{"compound": "C13H15F5OZn", "space_group": "P-1", "method": "r2SCAN+rVV10", "electron mass (at 5° from a) [m_e]": 5.2, "electron mass (at 14° from the normal to the ac plane) [m_e]": 8.6, "electron mass (at 12° from the normal to the ab plane) [m_e]": 33}
{"compound": "TiGe₂F₈", "space_group": "C2/m, #12", "method": "r2SCAN+U+rVV10", "electron mass (at 6° from a) [m_e]": 11, "electron mass (along b) [m_e]": 18, "electron mass (at 6° from the normal to the ab plane) [m_e]": 24}
{"compound": "Li₃Pm₂DyTe₆", "space_group": "C2/m, #12", "method": "r2SCAN+rVV10", "electron mass (along b) [m_e]": 0.36, "electron mass (along a) [m_e]": 0.36, "electron mass (normal to the ab plane) [m_e]": 0.45}
{"compound": "Rb₂WBr₂Cl₄", "space_group": "I4/mmm, #139", "method": "r2SCAN+U+rVV10", "electron mass (in the ab plane) [m_e]": 1.4}
{"compound": "Mg₃₀ZnVO₃₂", "space_group": "P4/mmm, #123", "method": "r2SCAN+U", "electron mass (in the ab plane) [m_e]": 0.39, "electron mass (along c) [m_e]": 0.36}
{"compound": "SrY2S4", "space_group": "Cmcm", "method": "r2SCAN+rVV10", "electron mass (along a) [m_e]": 0.30, "electron mass (along b) [m_e]": 0.70, "electron mass (along c) [m_e]": 1.4}
{"compound": "K₃Pr₃ZrS₈", "space_group": "R3̄m, #166", "method": "r2SCAN+rVV10", "electron mass (in the ab plane) [m_e]": 0.51, "electron mass (along c) [m_e]": 1.9}
{"compound": "TiO₂(H)", "method": "r2SCAN", "electron mass (in the ab plane) [m_e]": 1.9, "electron mass (along c) [m_e]": 1.9, "measured": "TiO2 (anatase, I41/amd): electron mass = 1 m_e (approximate)"}
{"compound": "AlS", "space_group": "P6₃/mmc, #194", "method": "r2SCAN+rVV10", "electron mass (in the ab plane) [m_e]": 0.52, "electron mass (along c) [m_e]": 0.62}
{"compound": "GaSiAsS", "space_group": "P3m1, #156", "method": "r2SCAN+rVV10", "electron mass (in the ab plane) [m_e]": 0.62, "electron mass (along c) [m_e]": 0.33}
{"compound": "C₁₄H₁₄Sn", "space_group": "P1̄, #2", "method": "r2SCAN+rVV10", "electron mass (at 24° from [101]) [m_e]": 3.2, "electron mass (at 4° from [10−1]) [m_e]": 7.7}
{"compound": "Cs2Pb2ICl5", "space_group": "Amm2", "method": "r2SCAN+rVV10", "electron mass (along b) [m_e]": 0.12, "electron mass (along a) [m_e]": 1.3, "electron mass (along c) [m_e]": 1.9}
{"compound": "K₂CuUCl₈", "space_group": "P2/m, #10", "method": "r2SCAN+U", "electron mass (along b) [m_e]": 1.2}
{"compound": "trigonal Se", "method": "r2SCAN+rVV10", "electron mass (in the ab plane) [m_e]": 0.33, "electron mass (along c) [m_e]": 0.15}
{"compound": "ErAc2ScO6", "space_group": "P21/c", "method": "r2SCAN", "electron mass (at 2° from the normal to the ab plane) [m_e]": 0.94, "electron mass (along b) [m_e]": 1.1, "electron mass (at 2° from a) [m_e]": 2.1}
{"compound": "BaCu₂SnSe₄", "space_group": "Ama2, #40", "method": "r2SCAN+rVV10", "electron mass (along c) [m_e]": 0.14, "electron mass (along a) [m_e]": 0.23, "electron mass (along b) [m_e]": 0.33}